Compound & Symmetry & Case & Theory & Remark & Result \\
\hline
Y$_{2}$PtTe(11-20) surface & R3m & 12.4 Å thick film & PBEsol & - & work function Φ 3.43 eV \\
YPt9Ga2 & P4/mmm & neutral Ga vacancy, 24-atom cell & HSE06 & - & electronic DOS in a window of about ±0.4 eV centered on the Fermi energy 0.548 states/eV per atom \\
Ga$_{2}$Al$_{2}$N$_{3}$P & Cmm2 & neutral antisite aluminum on the gallium sublattice ($\mathrm{Al_{Ga}}$), 32-atom cell, chemical potentials of the pure elements & WC & doubtful: it includes the strain energy of another functional's geometry & ΔE$_{f}$ -1.39 eV \\
SbP & P-1 & sheet, N = 2 layers & HSE06+D3(BJ) & - & theoretical band-gap energy 0.00 eV \\
Cu$_{6}$Zn$_{6}$In & C2/m & neutral antisite indium on the copper sublattice ($\mathrm{In_{Cu}}$) (site 2 of 2), calculated in a cell of 26 atoms & MS-B86bl & - & electronic DOS in a window of about ±0.4 eV centered on the Fermi energy 0.213 states/eV per atom \\
La2Ni2AsP & P-6m2 & - & PET-OMat-S (machine-learned potential) & - & lowest zone-centre optic mode frequency (negative when imaginary) 78.55 1/cm \\
YGaI4 & C2/m & neutral I vacancy (next to 2 Ga and 1 Y), 36-atom cell & rVV10 & - & theoretical maximum bandgap in the neighbourhood of the Fermi energy 1.361 eV; theoretical energy of the lowest unoccupied state relative to the highest occupied state 0.000 eV \\
La2AgAl7 & P4mm & - & r²SCAN & - & electronic DOS in a window of about ±0.4 eV centered on the Fermi energy 0.347 states/eV per atom \\
W2S3Te & Cm & - & HISS & - & theoretical smallest valence-to-conduction band gap at the same k-point 1.955 eV; hole effective mass (harmonic mean over directions) 0.724 m₀ \\
IrNi$_{3}$Ge$_{2}$ & Pmc2$_{1}$ & - & HISS & - & electronic DOS in a window of about ±0.4 eV centered on the Fermi energy 0.215 states/eV per atom \\
Pd$_{3}$Ag(0001) surface & P6$_{3}$/mmc & 4.6 Å thick film & vdW-DF-cx & doubtful: it includes the strain energy of another functional's geometry & surface energy γ 1.68 J m⁻² \\
CaAuAs & - & (11-20) film, thickness ≈ 11 Å, indices referred to the ordered cell & PBEsol & - & electronic DOS in a window of about ±0.2 eV centered on the Fermi energy 0.317 states/eV per atom \\
Sc$_{5}$Co$_{2}$Au & Fmmm & - & HISS & - & electronic DOS in a window of about ±0.4 eV centered on the Fermi energy 0.589 states/eV per atom \\
Y$_{3}$CoAl$_{3}$Sn$_{2}$(10-10) surface & P-62m & 18.6 Å thick film & PBEsol & - & surface energy γ 1.14 J m⁻² \\
In$_{5}$Al & Cmmm & - & optPBE-vdW & doubtful & electronic DOS in a window of about ±0.4 eV centered on the Fermi energy 0.482 states/eV per atom \\
TiW & Pmmn & neutral vacant titanium site ($\mathrm{Va_{Ti}}$) (next to 8 Ti and 6 W), calculated in a cell of 32 atoms & HSE12 & - & electronic DOS in a window of about ±0.4 eV centered on the Fermi energy 0.673 states/eV per atom \\